DFT results

Compound & Space group & System & Functional & Remark & Specific surface energy [J/m²] & measured \\
\hline
TaSiC2 (11-20) & P3m1 & 6.4 Å thin film & PET-OMAD-S (machine-learned potential) & - & 2.20 & - \\
BaZrGe2 (100) & Pmn21 & 7.8 Å thin film & MACE-MPA-0 (machine-learned potential) & - & 0.58 & - \\
Pt2GeSi (100) & Pmn21 & 5.5 Å thin film & DFT (PBEsol) & doubtful: it includes the strain energy of another functional's geometry & 1.62 & - \\
rutile RuO2 (001) & - & 4.7 Å thin film & MACE-MPA-0 (machine-learned potential) & - & 1.74 & - \\
Te (0001) & P3121 & 10.0 Å thin film & DFT (PBEsol) & - & 0.49 & - \\
Au2O3 (010) & Fdd2 & 6.4 Å thin film & DFT (PBE) & doubtful: it includes the strain energy of another functional's geometry & 1.34 & - \\
BaN2 (010) & C2/c & 4.4 Å thin film & DFT (PBE) & doubtful: it includes the strain energy of another functional's geometry & 0.58 & - \\
ZrTi3 (0001) & P63/mmc & 4.7 Å thin film & rev-vdW-DF2 & doubtful: it includes the strain energy of another functional's geometry & 1.82 & - \\
hexagonal NbSi2 (0001) & - & 8.8 Å thin film & DFT (LDA) & doubtful: it includes the strain energy of another functional's geometry & 2.57 & - \\
TiO2 (10-11) & P3121 & 7.8 Å thin film & LDA+U & doubtful: it includes the strain energy of another functional's geometry & 0.21 & TiO2 (rutile, P42/mnm): mean surface energy 2.2 J/m² (anhydrous surface) \\
Ni (110) & - & 6.2 Å thin film & DFT (PBE) & - & 2.25 & Ni (fcc, Fm-3m): mean surface energy 1.8 J/m² \\
MgZn3O4 & Cm & (010) surface, 4.9 Å film & DFT (PBEsol) & - & 1.19 & - \\
TiVO4 (100) & I-4m2 & 3.8 Å thin film & DFT (PBE) & - & 0.40 & - \\
In2Bi (11-20) & P63/mmc & 5.5 Å thin film & DFT (PBE) & - & 0.26 & - \\
Ni3Cu3Al2 (11-20) & R-3m & 8.1 Å thin film & EAM (force field) & - & 1.41 & - \\
ZrS (110) & P4/nmm & 10.2 Å thin film & RPBE & doubtful: it includes the strain energy of another functional's geometry & 0.46 & - \\
Heusler TiFe2Sn & Fm-3m & (110) surface, 6.3 Å film & DFT (PBE) & doubtful & 1.98 & - \\
C11b WSi2 (001) & - & 7.8 Å thin film & DFT (PBEsol) & - & 2.74 & - \\
CdCoO2 (10-10) & R-3m & 5.3 Å thin film & MACE-MPA-0 (machine-learned potential) & - & 0.88 & - \\
δ-Al3Ni2 (0001) & P-3m1 & 9.8 Å thin film & DFT (r2SCAN) & doubtful: it includes the strain energy of another functional's geometry & 1.85 & - \\
Ge5STe4 (010) & Cm & 8.1 Å thin film & PET-OMat-S (machine-learned potential) & - & 0.22 & - \\
alpha-TiO (010) & - & 6.2 Å thin film & SevenNet-0 (machine-learned potential) & - & 0.78 & - \\
Zr3CN2 (10-10) & P-3m1 & 11.4 Å thin film & PET-OMat-S (machine-learned potential) & - & 2.52 & - \\
HfTiN2 (10-10) & P-3m1 & 10.7 Å thin film & MACE-MPA-0 (machine-learned potential) & - & 1.60 & - \\